First-principles data

[r2SCAN+rVV10] AlMgSbSe (space group R3m): net magnetic moment = 0.00 μB/atom
[DFT (r2SCAN)] Fe-Pd compound FePd₆ (space group C2/m): net magnetic moment = 0.77 μB/atom
[DFT (r2SCAN)] Ni-Cu compound Ni₃Cu (space group Pm-3m): net magnetic moment = 0.43 μB/atom
[DFT (r2SCAN)] scandium mercury boride Sc₁₁Hg₄B₂₀ (space group P-6m2): net magnetic moment = 0.00 μB/atom
[r2SCAN+rVV10] cadmium zinc sulfide CdZnS₂ (space group Pmc2₁): net magnetic moment = 0.00 μB/atom
[hybrid DFT (HSE06)] tungsten molybdenum oxide WMoO₆ (space group Pnma): net magnetic moment = 0.00 μB/atom
[DFT (r2SCAN)] Ca2PbZrO6 (space group R3): net magnetic moment = 0.00 μB/atom
[DFT (r2SCAN)] CuGe₁₂P₃Si₁₆ (space group P1): net magnetic moment = 0.00 μB/atom
[r2SCAN+rVV10] Cs4RbTh10Ga24 (space group Pmm2) (remark: the magnetic order is undecided): net magnetic moment = 0.02 μB/atom
[DFT (r2SCAN)] chromium tin fluoride Cr₂SnF₈ (space group P2/c): net magnetic moment = 0.00 μB/atom
[DFT (r2SCAN)] Ta-Fe-Al compound Ta₂FeAl₃ (space group P6₃/mmc): net magnetic moment = 0.00 μB/atom
[DFT (r2SCAN)] Al₈NNa₇O₁₅Sr (space group P1): net magnetic moment = 0.00 μB/atom
[PBE0] niobium gallium germanide NbGaGe (space group Cmcm): net magnetic moment = 0.00 μB/atom
[r2SCAN+rVV10] CuH₂O₄V (space group C2/c): net magnetic moment = 0.00 μB/atom
[DFT (r2SCAN)] Hg12Zn6MoO17 (space group Cm): net magnetic moment = 0.00 μB/atom
[r2SCAN+rVV10] mercury tungsten sulfide HgW₂S₄ (space group R3): net magnetic moment = 0.00 μB/atom